Calculated properties

Within G0W0@ωB97X-D3(BJ)//ωB97X-D3(BJ), gaseous GaMe3(thf) (name: trimethyl(tetrahydrofuran)gallium) is found to have an EB of occupied level 1 (numbered from the HOMO, degenerate levels grouped) of 9.0 eV.
gaseous PtBr3 (name: platinum tribromide) was studied in G0W0@ωB97X-D3(BJ)//ωB97X-D3(BJ) (remark: not checked against measurements), where its EB of occupied level 1 (numbered from the HOMO, degenerate levels grouped) equals 9.7 eV, its EB of occupied level 2 (numbered from the HOMO, degenerate levels grouped) equals 10.0 eV, its EB of occupied level 3 (numbered from the HOMO, degenerate levels grouped) equals 10.0 eV, its EB of occupied level 4 (numbered from the HOMO, degenerate levels grouped) equals 10.2 eV, its EB of occupied level 5 (numbered from the HOMO, degenerate levels grouped) equals 10.2 eV and its EB of occupied level 6 (numbered from the HOMO, degenerate levels grouped) equals 10.3 eV.
Within G0W0@ωB97X-D3(BJ)//ωB97X-D3(BJ), gaseous BMe2(NEtMe) (name: (ethylmethylamino)dimethylborane) is found to have an EB of occupied level 1 (numbered from the HOMO, degenerate levels grouped) of 9.2 eV, an EB of occupied level 2 (numbered from the HOMO, degenerate levels grouped) of 10.8 eV, an EB of occupied level 3 (numbered from the HOMO, degenerate levels grouped) of 12.0 eV, an EB of occupied level 4 (numbered from the HOMO, degenerate levels grouped) of 12.4 eV, an EB of occupied level 5 (numbered from the HOMO, degenerate levels grouped) of 13.3 eV and an EB of occupied level 6 (numbered from the HOMO, degenerate levels grouped) of 13.9 eV.
gaseous AlCl3(PH3) (name: trichloro(phosphine)aluminium) was studied in G0W0@ωB97X-D3(BJ)//ωB97X-D3(BJ), where its EB of occupied level 1 (numbered from the HOMO, degenerate levels grouped) equals 11.3 eV.
gaseous Al(NH2)3 (name: triamidoaluminium) was studied in G0W0@ωB97X-D3(BJ)//ωB97X-D3(BJ), where its EB of occupied level 1 (numbered from the HOMO, degenerate levels grouped) equals 9.5 eV.
gaseous Ta(iPr)Cl4 (name: tetrachloro(isopropyl)tantalum) was studied in G0W0@ωB97X-D3(BJ)//ωB97X-D3(BJ) (remark: not checked against measurements), where its EB of occupied level 1 (numbered from the HOMO, degenerate levels grouped) equals 10.2 eV, its EB of occupied level 2 (numbered from the HOMO, degenerate levels grouped) equals 11.0 eV, its EB of occupied level 3 (numbered from the HOMO, degenerate levels grouped) equals 11.6 eV, its EB of occupied level 4 (numbered from the HOMO, degenerate levels grouped) equals 12.1 eV, its EB of occupied level 5 (numbered from the HOMO, degenerate levels grouped) equals 12.4 eV and its EB of occupied level 6 (numbered from the HOMO, degenerate levels grouped) equals 12.8 eV.
gaseous CoI(CO) (name: carbonyliodocobalt) was studied in G0W0@ωB97X-D3(BJ)//ωB97X-D3(BJ) (remark: not checked against measurements), where its EB of occupied level 1 (numbered from the HOMO, degenerate levels grouped) equals 8.7 eV, its EB of occupied level 2 (numbered from the HOMO, degenerate levels grouped) equals 8.9 eV, its EB of occupied level 3 (numbered from the HOMO, degenerate levels grouped) equals 9.5 eV, its EB of occupied level 4 (numbered from the HOMO, degenerate levels grouped) equals 9.9 eV, its EB of occupied level 5 (numbered from the HOMO, degenerate levels grouped) equals 10.1 eV and its EB of occupied level 6 (numbered from the HOMO, degenerate levels grouped) equals 10.3 eV.
gaseous 1-C4F8 (name: octafluoro-1-butene) was studied in G0W0@ωB97X-D3(BJ)//ωB97X-D3(BJ), where its EB of occupied level 1 (numbered from the HOMO, degenerate levels grouped) equals 11.0 eV, its EB of occupied level 2 (numbered from the HOMO, degenerate levels grouped) equals 13.8 eV, its EB of occupied level 3 (numbered from the HOMO, degenerate levels grouped) equals 15.5 eV, its EB of occupied level 4 (numbered from the HOMO, degenerate levels grouped) equals 16.0 eV, its EB of occupied level 5 (numbered from the HOMO, degenerate levels grouped) equals 16.4 eV and its EB of occupied level 6 (numbered from the HOMO, degenerate levels grouped) equals 16.9 eV.
gaseous Mn(CO)5 (name: pentacarbonylmanganese) was studied in G0W0@ωB97X-D3(BJ)//ωB97X-D3(BJ) (remark: not checked against measurements), where its EB of occupied level 1 (numbered from the HOMO, degenerate levels grouped) equals 7.5 eV, its EB of occupied level 2 (numbered from the HOMO, degenerate levels grouped) equals 8.4 eV, its EB of occupied level 3 (numbered from the HOMO, degenerate levels grouped) equals 8.8 eV, its EB of occupied level 4 (numbered from the HOMO, degenerate levels grouped) equals 9.2 eV, its EB of occupied level 5 (numbered from the HOMO, degenerate levels grouped) equals 14.5 eV and its EB of occupied level 6 (numbered from the HOMO, degenerate levels grouped) equals 14.5 eV.
Within G0W0@ωB97X-D3(BJ)//ωB97X-D3(BJ), gaseous SiMe(OMe)3 (name: trimethoxy(methyl)silane) is found to have an EB of occupied level 1 (numbered from the HOMO, degenerate levels grouped) of 10.7 eV, an EB of occupied level 2 (numbered from the HOMO, degenerate levels grouped) of 10.9 eV, an EB of occupied level 3 (numbered from the HOMO, degenerate levels grouped) of 11.5 eV, an EB of occupied level 4 (numbered from the HOMO, degenerate levels grouped) of 11.7 eV, an EB of occupied level 5 (numbered from the HOMO, degenerate levels grouped) of 12.3 eV and an EB of occupied level 6 (numbered from the HOMO, degenerate levels grouped) of 13.0 eV.
Within G0W0@ωB97X-D3(BJ)//ωB97X-D3(BJ), gaseous W(CO)(NO) (name: carbonyl(nitrosyl)tungsten) (remark: not checked against measurements) is found to have an EB of occupied level 1 (numbered from the HOMO, degenerate levels grouped) of 7.3 eV, an EB of occupied level 2 (numbered from the HOMO, degenerate levels grouped) of 7.8 eV, an EB of occupied level 3 (numbered from the HOMO, degenerate levels grouped) of 7.8 eV, an EB of occupied level 4 (numbered from the HOMO, degenerate levels grouped) of 8.5 eV, an EB of occupied level 5 (numbered from the HOMO, degenerate levels grouped) of 8.6 eV and an EB of occupied level 6 (numbered from the HOMO, degenerate levels grouped) of 8.8 eV.
gaseous VF (name: vanadium monofluoride) was studied in G0W0@ωB97X-D3(BJ)//ωB97X-D3(BJ) (remark: not checked against measurements), where its EB of occupied level 1 (numbered from the HOMO, degenerate levels grouped) equals 7.4 eV, its EB of occupied level 2 (numbered from the HOMO, degenerate levels grouped) equals 8.6 eV, its EB of occupied level 3 (numbered from the HOMO, degenerate levels grouped) equals 8.8 eV, its EB of occupied level 4 (numbered from the HOMO, degenerate levels grouped) equals 13.5 eV, its EB of occupied level 5 (numbered from the HOMO, degenerate levels grouped) equals 13.8 eV and its EB of occupied level 6 (numbered from the HOMO, degenerate levels grouped) equals 14.1 eV.